First-principles data

r²SCAN run on hafnium niobium boride (Hf3NbB4) (space group Amm2) finished: B0 = 217 GPa
the study of doping limits (r²SCAN+rVV10, against HSE06's band edges) run on cesium holmium sulfide (CsHoS2) (space group R-3m) finished: n-type doping limit below the conduction band minimum = -0.93 eV, p-type doping limit relative to the valence band maximum = -0.22 eV, higher of the two doping limits, each measured into the gap from its band edge = -0.22 eV
r²SCAN run on Sc5AsTe5 (space group Cm) finished: cell volume per atom = 26.6 Å^3/atom
r²SCAN+rVV10 run on magnesium hafnium oxide (MgHfO3) (space group R3c), (02-21) surface finished: surface energy = 2.21 J/m²
r²SCAN run on Ca3SnN (space group Pm-3m) finished: density = 3.60 g/cc, energy above the lowest-energy combination of other phases = -2 meV/atom, cohesive energy = 3.81 eV atom⁻¹, density of states at the Fermi level = 0.60 per eV per atom
HSE run on Bi2Se2S (space group Pnma) finished: calculated smallest direct band-gap energy Eg,dir = 1.54 eV
r²SCAN+rVV10 run on Cu2HgSnTeSe3 (space group Cm) finished: elongation of the equilibrium morphology = 1.03, degree of flatness of the equilibrium particle shape = 1.14, area-averaged γ of the equilibrium crystal shape (ECS) = 0.474 J/m², nanoparticle formation energy (size 5 nm) = -0.176 eV atom⁻¹, sphericity (Wulff construction) = 0.95
r²SCAN run on intermetallic FeCo2 (110) surface (space group I4/mmm) finished: work function Φ = 4.86 eV
r²SCAN run on intermetallic Gd2PdAl3 (space group P21/m) finished: G-modulus = 40 GPa, elastic modulus = 104 GPa
r²SCAN run on BaPd2S4 (space group P21/m) finished: density = 4.85 g/cc, energy above the lowest-energy combination of other phases = 187 meV/atom, cohesive energy = 3.97 eV atom⁻¹
r²SCAN run on IrPSe (111) surface (space group P213) (remark: may be polar) finished: surface energy = 1.81 J/m²
DD-r²SCANH with spin-orbit coupling run on In2TeSe4 (space group I4/m) finished: DD-r2SCANH minimum direct gap minus fundamental gap = 0.15 eV
r²SCAN+U run on MnP2O7 (space group P63/m) finished: ΔEf = -2.24 eV atom⁻¹
r²SCAN run on sodium copper selenide (NaCuSe2) (space group P21/c), (10-4) surface finished: surface energy = 0.29 J/m²
r²SCAN run on InMo3Te3 (space group P63/m) finished: elongation of the equilibrium morphology = 8, degree of flatness of the equilibrium particle shape = 1, area-averaged γ of the equilibrium crystal shape (ECS) = 0.15 J/m², nanoparticle formation energy (size 5 nm) = -0.248 eV atom⁻¹, sphericity (Wulff construction) = 0.63
r²SCAN run on Al16Ti7RuO40 (space group Fmm2) finished: G-modulus = 102 GPa, elastic modulus = 263 GPa